DFT results

TiN (Fm-3m), dissolved Zn, rich limits set by the pure elements or spontaneous vacancies, ignoring other compounds by optB86b-vdW on r2SCAN geometries (remark: the same calculation in r2SCAN missed its lab check) → equilibrium E_a for N-vacancy-assisted diffusion from the ground-state site, Ti-rich 3.69 eV, equilibrium E_a for N-vacancy-assisted diffusion from the ground-state site, N-rich 11.24 eV
zirconium(III) nitride (Fm-3m), Zn impurity, rich limits set by the pure elements or spontaneous vacancies, ignoring other compounds by RPBE on r2SCAN geometries (remark: the same calculation in r2SCAN missed its lab check) → equilibrium E_a for N-vacancy-assisted diffusion from the ground-state site, Zr-rich 2.81 eV, equilibrium E_a for N-vacancy-assisted diffusion from the ground-state site, N-rich 8.72 eV
vanadium(III) nitride (P-6m2), Ru impurity, rich limits set by the pure elements or spontaneous vacancies, ignoring other compounds by RPBE on r2SCAN geometries (remark: the same calculation in r2SCAN missed its lab check; this route is in doubt) → equilibrium E_a for N-vacancy-assisted diffusion from the ground-state site, V-rich 6.39 eV, equilibrium E_a for N-vacancy-assisted diffusion from the ground-state site, N-rich 12.23 eV
niobium(III) nitride (P-6m2), Co impurity, rich limits set by the pure elements or spontaneous vacancies, ignoring other compounds by RPBE on r2SCAN geometries (remark: the same calculation in r2SCAN missed its lab check; this route is in doubt) → equilibrium E_a for N-vacancy-assisted diffusion from the ground-state site, Nb-rich 5.08 eV, equilibrium E_a for N-vacancy-assisted diffusion from the ground-state site, N-rich 10.81 eV